Computed values

## N5 Sc8 (R$\bar{3}$m, rhombohedral)
DFT (r2SCAN) results
unscreened plasma energy of free electrons: 3.04 eV
least unscreened plasma energy over polarisations: 1.14 eV
lowest plasmon: 12.68 eV
plasmonic quality −ε1/ε2 at 633 nm: 0.04
sunlight absorbed by an opaque piece: 55 %
daylight through a 10 nm film: 57 %

## Ag1 Au1 In1 (I4mm, tetragonal)
DFT (r2SCAN) results
unscreened plasma energy of free electrons: 8.16 eV
least unscreened plasma energy over polarisations: 7.83 eV
lowest plasmon: 9.69 eV
plasmonic quality −ε1/ε2 at 633 nm: 1.7
sunlight absorbed by an opaque piece: 21 %
daylight through a 10 nm film: 30 %

## La1 Pt1 Sb1 (P6$_3$/mmc, hexagonal)
r²SCAN+rVV10 results
unscreened plasma energy of free electrons: 1.82 eV
least unscreened plasma energy over polarisations: 1.54 eV
lowest plasmon: 12.76 eV
sunlight absorbed by an opaque piece: 53 %
daylight through a 10 nm film: 31 %
width of hyperbolic range: 0.00 eV

## B2 Ir1 Ni1 Sr1 (I$\bar{4}$m2, tetragonal)
DFT (r2SCAN) results
unscreened plasma energy of free electrons: 3.77 eV
least unscreened plasma energy over polarisations: 3.47 eV
lowest plasmon: 13.08 eV
sunlight absorbed by an opaque piece: 51 %
daylight through a 10 nm film: 33 %
width of hyperbolic range: 0.00 eV

## Pd1 Sc1 Sn2 (P4/mmm, tetragonal)
DFT (r2SCAN) results
unscreened plasma energy of free electrons: 5.71 eV
least unscreened plasma energy over polarisations: 5.62 eV
lowest plasmon: 14.09 eV
plasmonic quality −ε1/ε2 at 633 nm: 0.17
sunlight absorbed by an opaque piece: 37 %
daylight through a 10 nm film: 21 %

## As4 Pt4 Sr3 (Immm, orthorhombic)
DFT (r2SCAN) results
unscreened plasma energy of free electrons: 3.53 eV
least unscreened plasma energy over polarisations: 2.44 eV
lowest plasmon: 13.38 eV
plasmonic quality −ε1/ε2 at 633 nm: 0.30
sunlight absorbed by an opaque piece: 48 %
daylight through a 10 nm film: 41 %

## Mg3Ga4Al2 (C2/m)
DFT (r2SCAN) results
unscreened plasma energy of free electrons: 4.94 eV
least unscreened plasma energy over polarisations: 3.76 eV
lowest plasmon: 13.61 eV
sunlight absorbed by an opaque piece: 35 %
daylight through a 10 nm film: 8 %
width of hyperbolic range: 0.00 eV

## Fe2 Ge2 Y1 (I4/mmm, tetragonal)
DFT (r2SCAN) results
unscreened plasma energy of free electrons: 3.89 eV
least unscreened plasma energy over polarisations: 3.69 eV
lowest plasmon: 16.38 eV
plasmonic quality −ε1/ε2 at 633 nm: 0.06
sunlight absorbed by an opaque piece: 48 %
daylight through a 10 nm film: 33 %